boron nitride in P6̄m2, No. 187, neutral native N interstitial, 36-atom cell by rev-vdW-DF2 -> net spin magnetic moment per cell 1 μB, largest single-site spin moment (m_max) 0.121 μB
AgCuAl2, (110) film, about 8 Å thick, with Au for the outermost Ag by DFT (LDA) -> mean nearest-neighbour distance 2.576 angstrom, vertical distance between the top and bottom atoms 6.363 angstrom, nearest-neighbor distance between a substituted site and the rest of the film 2.646 angstrom
As1 Ga1 In1 P1 in I2₁2₁2₁, No. 24 by DFT (PBEsol) -> average bond length from P to its 4 closest atoms 2.458 angstrom
Cu4 Pt1 in R3̄m, No. 166, neutral vacant Pt site, 35-atom cell, Cu-rich by DFT (LDA) -> E_f 1.2 eV
Hf3 Se8 V1, two-dimensional crystal by DFT (PBEsol) (remark: doubtful) -> density of electronic states g(E) within roughly 0.4 eV on either side of the Fermi level 0.421 states/eV per atom
Al2 C4 Ti3 W3 in P3̄m1, No. 164 by DFT (LDA) (remark: doubtful: it includes the strain energy of another functional's geometry) -> formation energy -0.4 eV atom⁻¹
ordered Zr₀.₅Ti₀.₅Ta₆ in R3̄, No. 148 by EAM (force field) -> C44 55.70 GPa, ω_max(Γ) of the simulation cell 277.4 cm⁻¹, energy of mixing ΔE_mix (reference states: TiTa₆ and ZrTa₆, both in space group R3̄) -7.652 meV atom⁻¹
Co2 Fe3 Ni1 in P4/mmm, No. 123, Ni-site Pt, 11.1% Pt by DFT (PBE) -> lattice parameter along the a axis 2.875 angstrom, unit-cell edge length c 8.460 angstrom, mean distance between the dopant and its 8 nearest neighbours 2.579 angstrom, volume change per atom 0.818 %
ferroelectric LiNbO3 in R3c, (11-20) surface, 7.7 Å film by DFT (PBEsol) -> E_vac − E_CBM 4.3 eV [lab value: LiNbO3 (R3c): electron affinity 1.5 eV]
(101̄0) Mg1 O6 Zn5 surface in P31m, No. 157, 14.8 Å film by PBE+D3(BJ) (remark: doubtful: it includes the strain energy of another functional's geometry) -> surface energy per unit area 1.2 J/m2
Al3GaN4 in Pm-3m by DFT (LDA) -> ⟨ε_∞⟩ 5.766, direction-averaged n(0) 2.401, birefringence (n_e − n_o) 0.000
(112̄0) C1 In1 Nb1 Ti1 surface in P6̄m2, No. 187, 4.7 Å film by DFT (PBE) -> surface energy per unit area 2.1 J/m2